First-principles data

According to r2SCAN+rVV10, a (101)-oriented HfNi₃ surface (space group Pmmn) (spin-restricted) has an electron work function of 4.42 eV.
At the r2SCAN+rVV10 level, a (0001)-oriented LaCuI surface (space group P3̄m1) shows an electron work function of 4.52 eV.
At the r²SCAN level, a (041)-oriented YNi₄Si surface (space group Cmmm) (spin-restricted) shows an electron work function of 3.92 eV.
At the r²SCAN level, a (110)-oriented Ba₂Al₃Si surface (space group Pmm2) shows an electron work function of 3.00 eV.